{"compound": "(1 0 0)-oriented tetragonal BaMg2AuAg surface", "space_group": "No. 107", "system": "8.9 Å thin film", "method": "PBEsol+D3(BJ)", "density of states within about 0.2 eV of the Fermi level [states/eV per atom]": 0.589}
{"compound": "orthorhombic SrNiGe2", "space_group": "No. 65", "method": "HSE06", "density of states within about 0.2 eV of the Fermi level [states/eV per atom]": 0.365}
{"compound": "Pt3Ni5", "space_group": "P4/mmm", "system": "(110) surface, 5.6 Å film", "method": "PBEsol", "density of states within about 0.2 eV of the Fermi level [states/eV per atom]": 1.763, "spin polarisation near the Fermi level [%]": -49.19, "largest spin moment on one atom [μB]": 0.816}
{"compound": "(1 1 0)-oriented tetragonal Ag3Cu7 surface", "space_group": "No. 99", "system": "7.7 Å thin film", "method": "LDA", "remark": "doubtful", "density of states within about 0.2 eV of the Fermi level [states/eV per atom]": 0.330}
{"compound": "VFePtPd", "space_group": "I-4m2", "system": "(100) surface, 5.6 Å film", "method": "PBEsol", "remark": "doubtful", "density of states within about 0.2 eV of the Fermi level [states/eV per atom]": 1.251, "spin polarisation near the Fermi level [%]": -49.33, "largest spin moment on one atom [μB]": 2.834}
{"compound": "(1 0 1)-oriented tetragonal Ba2Zn surface", "space_group": "No. 140", "system": "13.7 Å thin film", "method": "optPBE-vdW", "density of states within about 0.2 eV of the Fermi level [states/eV per atom]": 1.360}
{"compound": "(11-20)-oriented trigonal ordered Hf0.5Zr0.5As0.5P0.5 surface", "space_group": "No. 164", "system": "5.5 Å thin film", "method": "PBEsol", "density of states within about 0.2 eV of the Fermi level [states/eV per atom]": 0.420}
{"compound": "tetragonal Hf5TaFe4", "space_group": "No. 123", "method": "PBEsol", "density of states within about 0.2 eV of the Fermi level [states/eV per atom]": 0.580, "shear modulus (Hill average) [GPa]": 77.81, "Young's modulus (Hill average) [GPa]": 203.8, "elastic constant C11 [GPa]": 324.9, "elastic constant C12 [GPa]": 102.8, "elastic constant C13 [GPa]": 118.7}